First-principles data

LAK gives TaW2N3 (P-6m2, hexagonal) (remark: doubtful: it includes the strain energy of another functional's geometry) a formation energy of -0.42 eV/atom.

MACE-MPA-0+D3(BJ) (machine-learned potential) gives ordered Cd0.625Zn0.375Te (Cm, monoclinic) a formation energy of -0.36 eV/atom.